According to r2SCAN+rVV10, tetragonal Y2RuTe2 in I-42d has a mass per unit volume of 6.88 g/cm3, an energy relative to competing phases of 162 meV per atom, an atomization energy per atom of 5.20 eV atom⁻¹ and a N(EF) of 0.10 per eV per atom.
At the r2SCAN+rVV10 level, triclinic AgVP2Se6 in P1 shows a mass per unit volume of 4.92 g/cm3, an energy relative to competing phases of -24 meV per atom and an atomization energy per atom of 3.52 eV atom⁻¹.
According to r2SCAN+D4, trigonal aluminium oxyfluoride (AlOF) in P31m has a mass per unit volume of 3.74 g/cm3 and an energy relative to competing phases of 157 meV per atom.
According to DFT (PBEsol), tetragonal neptunium disilicide (NpSi2) in I41/amd has a mass per unit volume of 9.22 g/cm3 and a N(EF) of 1.82 per eV per atom. Measurements on it find a density of 9.08 g/cm³ (X-ray).
At the r2SCAN meta-GGA level, cubic LaPd6Bi in Fm-3m shows a mass per unit volume of 11.49 g/cm3, an atomization energy per atom of 4.36 eV atom⁻¹ and a N(EF) of 0.461 per eV per atom.
At the r2SCAN meta-GGA level, hexagonal lithium bromide (LiBr) in P63/mmc shows a mass per unit volume of 3.52 g/cm3, an energy relative to competing phases of 17 meV per atom and an atomization energy per atom of 3.18 eV atom⁻¹. In the lab, LiBr (rock salt, Fm-3m) shows a cohesive energy of 3.1 eV per atom. In the lab, LiBr (rock-salt, Fm-3m) shows a density of 3.46 g/cm³.
According to r2SCAN meta-GGA, orthorhombic LiCu2PS4 in Pmn21 has a mass per unit volume of 3.40 g/cm3, an energy relative to competing phases of -9 meV per atom and an atomization energy per atom of 3.69 eV atom⁻¹.
According to r2SCAN+D4, monoclinic SCl3 in C2/m has a mass per unit volume of 2.15 g/cm3 and an energy relative to competing phases of 69 meV per atom.
At the r2SCAN+rVV10 level, monoclinic CsSnBSe3 in Cc shows a mass per unit volume of 4.68 g/cm3 and an atomization energy per atom of 3.66 eV atom⁻¹.
According to r2SCAN+rVV10, tetragonal CsHgI2Br in P4/mbm (no spin) has a mass per unit volume of 5.44 g/cm3 and an atomization energy per atom of 2.18 eV atom⁻¹.
According to r2SCAN+U, triclinic Li5Mn4O10 in P1 has a mass per unit volume of 4.13 g/cm3 and an energy relative to competing phases of 41 meV per atom.
According to r2SCAN+rVV10, orthorhombic cesium strontium iodide (CsSrI3) in Cmcm has a mass per unit volume of 4.29 g/cm3, an energy relative to competing phases of 0 meV per atom and an atomization energy per atom of 3.33 eV atom⁻¹. As measured, CsSrI3 (Cmcm) has a density of 4.25 g/cm³ (single crystal, Eu-doped).